Calculated properties

Formula & Symmetry & System & Functional & Remark & Result \\
\hline
(100) tetragonal Ta$_{2}$NbMo$_{5}$ surface & I4/mmm & 11.2 Å slab & SevenNet-l3i5 (machine-learned potential) & - & surface energy σ 2.33 J m-2 \\
monoclinic Cd$_{2}$Hg$_{8}$S$_{5}$Se$_{5}$ & Cm & point defect Sb$_{Se}$ (site 2 of 5), with 10% antimony & TM & doubtful & net spin magnetic moment per cell 0.121 μB; highest spin moment of any atom 0.025 μB \\
triclinic NaC$_{4}$N$_{3}$ (sodium tricyanomethanide) & P-1 & - & HSE06 & - & calculated widest DOS gap near the Fermi level E$_{F}$ 4.869 eV; calculated energy separation between the highest filled and lowest empty states 4.869 eV \\
RbSnCl3 & Amm2 & (010) surface, 19.0 Å film & HSE06 & doubtful: the cells may differ in a second way, such as a distortion that only some of them made, so their differences needn't come from the stated change & calculated E$_{g}$^dir 2.532 eV \\
In5AlAs4Sb2 & P3m1 & neutral F interstitial, 36-atom cell & HSE06 & - & calculated energy separation between the highest filled and lowest empty states 0.000 eV \\
(110) cubic MgLaZnIn surface & F-43m & 12.8 Å slab & r²SCAN & - & average distance from each atom to its closest neighbor 3.086 Å; film thickness (nucleus to nucleus) 11.12 Å; shortest interatomic contact 3.030 Å \\
triclinic NbS$_{2}$F$_{2}$ & P-1 & - & rVV10 & - & formation energy -1.98 eV/atom \\
trigonal SnGe$_{10}$Si & P3m1 & neutral point defect Vac$_{Ge}$ (site 9 of 10), 48-atom supercell, referenced to the pure elements & r2SCAN+rVV10 & doubtful & energy of formation 2.27 eV \\
monoclinic PtV$_{2}$S$_{6}$ & C2/m & 2D slab, 2-layer-thick film & MGGAC & - & near-Fermi-level density of states (DOS, window half-width ≈ 0.2 eV) 0.161 states/eV per atom \\
β-technetium trichloride & - & - & rVV10 & - & near-Fermi-level density of states (DOS, window half-width ≈ 0.4 eV) 0.740 states/eV per atom \\
trigonal K$_{3}$Cl$_{2}$I & P-3m1 & - & PBEsol & - & elastic constant C$_{13}$ 12.22 GPa; elastic constant C$_{33}$ 22.93 GPa; elastic constant C$_{44}$ 12.55 GPa; ν$_{H}$ 0.272; polycrystalline P-wave velocity 3.273 km s⁻¹; polycrystalline transverse sound velocity 1.832 km s⁻¹ \\
trigonal InSiTe$_{3}$ & P-31m & 2D slab, 2-layer-thick film & HSE06+D3 & - & cleavage energy E$_{cl}$ 0.21 J m-2 \\
(100) tetragonal ThAsS surface & P4/nmm & 4.0 Å slab & r²SCAN & - & work function φ 4.84 eV \\
orthorhombic Ca$_{4}$NAsTe & Cmcm & point defect P$_{As}$, 1-in-4 replacement & r2SCAN+D4 & - & substitutional energy 0.30 eV \\
(100) tetragonal Sc$_{4}$GeS$_{3}$ surface & I4/mmm & 5.2 Å slab & HSE06 & doubtful: it includes the strain energy of another functional's geometry & surface energy σ 0.65 J m-2 \\
trigonal BaCuO$_{2}$ (barium cuprate) & P3$_{1}$21 & (10-10)-oriented surface, 11.4 Å slab & PBEsol & - & calculated band gap 0.00 eV \\